Formula & Symmetry & System & Method & Remark & Result \\
\hline
gas-phase dissociation Mg(NHMe)(NEtMe)⁺ → Mg(NHMe)⁺ + NEtMe & - & - & ωB97M-V//ωB97X-D3(BJ) & not checked against measurements & dissociation energy at 0 K 2.81 eV \\
bare monoclinic HfO2(001) & - & surface Hf atom (bonded to 4 O, and to 2 Cl of the adsorbate; 0.8 Å below the adsorbate-free surface's top heavy atom) beside intact adsorbed ZrCl4, coverage 0.95 per nm² & r2SCAN on r2SCAN+rVV10 geometries & the surface is metastable, as it has a lower form; partly dissociated, with a bond stretched by over 18%; a bond of the surface opens & Bader charge of Hf (ground state) 2.54 e; Bader charge of Hf (with the core hole, counting its charge) 2.65 e \\
sapphire (Al2O3) & - & manganese substituting for aluminum, charge -1, spin 5/2, about C3 symmetry, nucleus: Mn with 6 O at 1.99 to 2.21 Å, part of the defect and with the most spin & PBEsol on HSE06 geometries & not checked against measurements & quadrupole coupling eQVzz/h of ⁵⁵Mn 30.1 MHz \\
gas-phase dissociative ionization e⁻ + PdCl2(tmeda) → PdCl2⁺ + tmeda + 2 e⁻ & - & tmeda: tetramethylethylenediamine & ωB97M-V//ωB97X-D3(BJ) & not checked against measurements & thermochemical threshold energy at 0 K 13.81 eV \\
AlV2C & P63/mmc & indium substituting for vanadium & PBEsol on r2SCAN geometries & not checked against measurements & solution energy (against bulk In and bulk V) 4.01 eV \\
Mo2C & Pbcn & In migration by the interstitial mechanism, axes a < c < b & optB86b-vdW on r2SCAN geometries & not checked against measurements & migration barrier (along [001]) 0.55 eV; migration barrier (in all three dimensions) 1.75 eV; solution energy at the highest saddle (against bulk In) 8.14 eV \\
bare RuAl(110) & - & ordered monolayer of the amine C4H11N (R-NH2 → RNH2*, R = butyl), 3.19 molecules per nm², 2 per cell & BEEF-vdW on rev-vdW-DF2 geometries & this kind of calculation missed its lab check; r2SCAN+rVV10's magnetism here may be an artefact; such changes were mostly too negative & change in work function on coating -2.23 eV \\
ZnGaInO4 & P2/m & tungsten-vacancy pair (W(In)–V(Ga)), Ga and Zn ordered in rows, charge -1, spin 1/2, on the In site with 6 O at a mean 2.19 Å, about C1 symmetry, nucleus: Ga with 5 O at 1.85 to 2.15 Å, 3.67 Å from the atom with the most spin & DFT-HSE06 & sensitive to the k-mesh; the isotropic part lacks core polarization & principal ⁶⁹Ga hyperfine value (smallest in size) 25.6 MHz; principal ⁶⁹Ga hyperfine value (middle in size) 25.7 MHz; principal ⁶⁹Ga hyperfine value (largest in size) 29.2 MHz \\
wurtzite AlN & - & technetium substituting for aluminum, charge +1, spin 1/2, about Cs symmetry, nucleus: Al with 4 N at 1.87 to 1.91 Å, 3.16 Å from the atom with the most spin, mean of 2 alike & PBEsol on HSE06 geometries & - & quadrupole coupling eQVzz/h of ²⁷Al 3.93 MHz; net spin on the atom (in its Voronoi cell) 0.007 electrons \\
a-InGaO (In:Ga = 1:2) & - & O atom (bonded to 1 In and 3 Ga; to 1 In and 2 Ga without the defect; 2.89 Å from the defect) at interstitial H (charge -1; as a hydroxyl; nearest metals Ga at 2.3 Å, Ga at 2.5 Å, In at 2.5 Å, Ga at 2.9 Å and In at 3.0 Å) & LAK on r2SCAN geometries & such values missed their lab check; a learned potential made the glass; metals trap two of the electrons, and in HSE06 such forms are almost never as stable as charge +1; includes a lasting rearrangement of the glass & quadrupole coupling C_Q of ¹⁷O -1.13 MHz \\
amorphous phase of In-Ga-Zn-O with 1:1:4 cation stoichiometry & - & O atom (bonded to 1 Ga and 3 Zn; 3.96 Å from the defect) at an O vacancy with one H 3.8 Å away (charge -1; as H on metal; the missing O was bonded to 1 In, 1 Ga and 2 Zn; the metals nearest to the vacant site are Zn at 1.6 Å, In at 1.6 Å, Zn at 2.1 Å, Zn at 2.4 Å and Ga at 2.9 Å) & LAK on r2SCAN geometries & such values missed their lab check; a learned potential made the glass; it may ionize in a larger cell; metals trap two of the electrons, and in HSE06 such forms are almost never as stable as charge +1 & quadrupole coupling C_Q of ¹⁷O -2.94 MHz \\
decomposition of MoO2Br2* to MoOBr2* + O* over silicon-terminated tetragonal MoSi2(112) with preadsorbed chlorine (8.1 atoms/nm²) & - & lateral cell area: 1.24 nm² & optB88-vdW//rev-vdW-DF2 & the same calculation in rev-vdW-DF2 missed its lab check on clean surfaces' barriers; the layer has a lower arrangement that the search missed; the surface itself rearranges; the layer rearranges into a higher form than its reference, and a lower one may exist; may include a further rebuilding of the surface; it binds differently on the clean surface & energy of the transition state less that on the clean surface, both relative to the gas 2.03 eV \\
AbC BaC-stacked HfSSe on SnS2, with HfSSe ordered S-Hf-Se from the bottom & - & stacking listed bottom to top, anions in uppercase, layers strained to a common in-plane lattice constant & optB86b-vdW & not checked against measurements & electrostatic potential step (vacuum above minus below) 8.9 mV; interlayer shear mode of rigid layers 16.9 cm-1; interlayer breathing mode of rigid layers 32.0 cm-1 \\
the aqueous cleavage of the Sc-N bond of Sc(OH)F(H2O)-NHSc(OH)2(H2O) (a cluster model of ScN) by HCl & - & 3 further explicit waters, etchant at 1 mol/L, its parts already together, a path on which the metal first binds the new group & r2SCAN-D4/SMD//B3LYP-D4 & this method missed its lab check; the metal has fewer neighbors than in many solids, so may react far more easily than its film; the metal may hold too few waters; ωB97M-V's barriers on metals are below measured ones; forms with a further bridge, which can be much lower, were left out & Gibbs energy barrier at 25 °C (largest rise from the reactants or any minimum reached first) 44.6 kJ/mol; log10 of the Eyring rate per bond in s⁻¹ (25 °C, 1 mol/L of preassociated etchant) 5.0 \\
amorphous SiBCN with 8 at.% H (Si28B24N54C8H10 model) & - & reaction Si-C + CH3OH → Si-OCH3 + H-C of one molecule with one Si-C bond, once the molecule has reacted with one 1.81 Å bond taken as typical, where the attacked silicon was bonded to 2 N and 2 C and the departing carbon to 2 B and 2 Si, making angles of 81°, 104° and 132° with the bond & r2SCAN+rVV10 & the glass is a bond-switching model; other bonds change too; the attacked bond doesn't fully break & Bader charge of the attacked Si 2.99 e; Bader charge of the leaving C -2.21 e; Bader charge of the molecule's O -1.33 e; Bader charge of the transferred H 0.06 e \\
amorphous SiO2 with 4.1 F per nm² & - & etch step (*O)3SiF + HF(g) + H2O(g) → (*O)2SiF2 + *OH + H2O(g) (HF breaking the Si-O back bond, with H2O as the proton's relay), at the Si that starts bonded to F at 1.56, O at 1.61, O at 1.62 and O at 1.64 Å, whose 1.64 Å bond breaks, 1.45 nm² cell & r2SCAN+rVV10 & one edge is a state of the slab's back; one patch of a glass that a learned potential made; one site of one small amorphous model; the surface is metastable, as it has a lower form & lowest unoccupied level of the slab (after the step, with any gaseous product gone, relative to vacuum) -2.38 eV \\
bilayer of BiTeI (Te-Bi-I from the bottom) in AbC AbC stacking & - & stacking listed bottom to top, anions in uppercase & optB86b-vdW & not checked against measurements & valence band maximum relative to the vacuum above -6.017 eV; conduction band minimum relative to the vacuum above -4.808 eV \\
pristine C54 TiSi2(001) & - & Hf atom (bonded to 4 N, and to 2 Si of the surface) of intact adsorbed Hf(NEtMe)4, surface concentration Γ = 0.64 nm⁻² & r2SCAN+rVV10 & the thin slab distorts; the surface is metastable, as it has a lower form & shortest bond length Hf-N 2.05 Å; longest bond length Hf-N 2.36 Å; shortest bond length Hf-Si (to the surface) 2.88 Å; longest bond length Hf-Si (to the surface) 2.93 Å; height above the adsorbate-free surface's top heavy atom 2.6 Å \\
shorted FeCAP made of (001)-oriented Pca21 Hf0.5Zr0.5O2 and Mo(110) electrodes & - & 8 cation planes thick, ordered alloy, bcc Mo strained to fit the film, abrupt single-domain model, polarization counted from cubic fluorite, with 1/2 H added for each outermost cation at its top interface, at the bottom electrode & TASK on r2SCAN+rVV10 geometries & the same calculation in r2SCAN+rVV10 missed its lab check; includes any change in the interface's bonding & change in the electron barrier on polarization switching (pointing away from the electrode minus toward it) 0.14 eV \\
Li/P co-doped zinc-blende AlN (8.33% Li and 8.33% P, as fractions of cation sites) & - & 0 GPa, Al40Li4P4N48 quasirandom supercell, single configuration & r2SCAN+rVV10 & - & volume per cation site 20.55 Å³ \\
step ZrF4* + AlCl3* → AlCl3F* + ZrF3* on ZrAl3(110) (D0_23 structure, Al-terminated) & - & - & rev-vdW-DF2 & this method missed its lab check & activation barrier from the separately adsorbed reactants 1.23 eV \\
a-GaZnO (Ga:Zn = 5:1) & - & free of defects & r2SCAN with semicore states & such values missed their lab check; a learned potential made the glass & mean size of the quadrupole coupling C_Q of ⁶⁷Zn (highest of 8 quenched samples) 24.4 MHz; scatter (1σ) of the mean size of the quadrupole coupling C_Q of ⁶⁷Zn (over 8 quenched samples) 2.3 MHz; mean size of the quadrupole coupling C_Q of ⁷¹Ga (mean over 8 quenched samples) 17.9 MHz; mean size of the quadrupole coupling C_Q of ⁷¹Ga (lowest of 8 quenched samples) 16.6 MHz; mean size of the quadrupole coupling C_Q of ⁷¹Ga (highest of 8 quenched samples) 19.3 MHz; scatter (1σ) of the mean size of the quadrupole coupling C_Q of ⁷¹Ga (over 8 quenched samples) 0.9 MHz \\
hydrogenated amorphous silicon carbide (SiC:H) with 42% H (modelled as Si40C44H60) & - & reaction Si-CH3 + H2S → Si-SH + CH4 of one molecule with one Si-CH3 bond, at one 1.88 Å bond picked as typical, with the attacked Si bonded to 4 C, and the leaving C to 3 H and 1 Si at angles of 106°, 108° and 120° to the bond & rev-vdW-DF2 on r2SCAN+rVV10 geometries & the same calculation in r2SCAN+rVV10 missed its lab check on reaction energies; the glass is a bond-switching model & reaction energy (from the free gas and the empty glass, with the by-product removed to the gas, negative if favourable) -0.86 eV \\
Si0.5Ge0.5(100)-(2×1):F (one F per dimer atom) & - & etch step H(g) → H (on the site's neighbour Ge), with the surface's Ge-Ge parted (the first reaction of H• near the Ge-Ge back bond of (*Ge)(*Si)(*SiF)GeF), near the site: one Ge that starts bonded to Si at 2.37, Ge at 2.43, Ge at 2.45 and Ge at 2.45 Å, 1.22 nm² cell & r2SCAN+rVV10 & its k-points omit Γ, so the gap may be too wide; one random arrangement of the alloy & highest occupied level of the slab (before the step, relative to vacuum) -7.05 eV; lowest unoccupied level of the slab (before the step, relative to vacuum) -5.64 eV \\